| Formula | Space group | Case | Functional | Remark | Frequency at which the cumulative κL reaches 50% of its total [THz] | MFP below which phonons contribute 50% of the lattice thermal conductivity [nm] |
|---|---|---|---|---|---|---|
| 3C-carborundum | - | silicon-site titanium, defect charge q = 0, n_def = 1 × 10^20 cm^-3, T = 300 K, RTA solution | PBEsol (partly with r2SCAN force constants) + T-matrix and Boltzmann transport | the same calculation in r2SCAN missed its lab check; may not be converged in the phonon mesh; from a small supercell, whose images affect the defect strongly | 3.4 | 850 |
| zinc-blende GeSi | F-43m | Ga on Ge's site, ordered model, charge -1, no free-carrier scattering, 1e20 defects/cm³, 300 K, relaxation-time approximation | PBEsol (partly with r2SCAN force constants) + T-matrix and Boltzmann transport | the same calculation in r2SCAN missed its lab check on dopants that give free carriers; the real, disordered material conducts heat much less well | 1.8 | 930 |